Computed values

[PET-MAD-S 1.6 (machine-learned potential)] TiCu3S4 (space group I-42m), neutral v_Cu defect (site 1 of 2), 32-atom supercell, elemental reference states: formation energy = 1.67 eV
[GGA-PBEsol] LiAgCl2 (space group P-4m2), neutral Ar interstitial, 32-atom cell, from the pure elements: formation energy = 1.18 eV
[PBEsol+SOC] CaAu7 (space group Fm-3m), neutral v_Au defect (next to 12 Au), 32-atom supercell, Au-rich conditions (remark: doubtful: it includes the strain energy of another functional's geometry): formation energy = 1.01 eV
[GGA-PBEsol] YbCoIn5 (space group P4/mmm), neutral v_Yb defect, 28-atom supercell, elemental reference states: formation energy = 2.35 eV
[rev-vdW-DF2] LaRu (space group P63/mmc), neutral C_i defect, 32-atom supercell, elemental reference states (remark: doubtful: it includes the strain energy of another functional's geometry): formation energy = 1.02 eV
[PET-OMat-S (machine-learned potential)] Hf3Zr3ZnBi2 (space group P31m), neutral Hf-on-Bi antisite, 27-atom cell, from the pure elements: formation energy = 2.13 eV
[r²SCAN+rVV10] α-yttrium pyrosilicate, neutral v_O defect (site 2 of 14), 44-atom supercell, elemental reference states (remark: doubtful: it includes the strain energy of another functional's geometry): formation energy = 6.07 eV
[MACE-MPA-0 (machine-learned potential)] K2SnHfSe4 (space group P2/m), neutral v_K defect (site 2 of 2), 32-atom supercell, elemental reference states: formation energy = 1.42 eV
[mBEEF] InGaAl4As6 (space group P3m1), neutral Al_As defect (site 2 of 6), 48-atom supercell, elemental reference states (remark: doubtful: it includes the strain energy of another functional's geometry): formation energy = 3.75 eV
[r²SCAN] Ti3Cr2Si3 (space group P63/mcm), neutral v_Si defect, 32-atom supercell, elemental reference states: formation energy = 3.52 eV
[DFT-LDA] InGa6As6Sb (space group Cm), neutral Ga vacancy (site 3 of 6), 42-atom cell, from the pure elements (remark: doubtful: it includes the strain energy of another functional's geometry): formation energy = 3.44 eV
[DFT-LDA] MgHg3Zn2Te6 (space group P3m1), neutral Hg_i defect, 36-atom supercell, elemental reference states (remark: doubtful: it includes the strain energy of another functional's geometry): formation energy = 1.19 eV
[r²SCAN+SOC] WPt12 (space group Im-3), neutral v_Pt defect, 26-atom supercell, W-rich conditions (remark: doubtful: it includes the strain energy of another functional's geometry): formation energy = 1.11 eV
[DFT-LDA] In3GaAl3As7 (space group Imm2), neutral v_As defect (site 5 of 7), 28-atom supercell, elemental reference states (remark: doubtful: it includes the strain energy of another functional's geometry): formation energy = 2.93 eV
[DFT-LDA] strontium hafnate (SrHfO3) (space group R-3c), neutral Sr_Hf defect, 40-atom supercell, elemental reference states (remark: doubtful: it includes the strain energy of another functional's geometry): formation energy = 8.76 eV
[OFR2] IrPTe (space group P213), neutral P_Ir defect, 24-atom supercell, elemental reference states: formation energy = 3.27 eV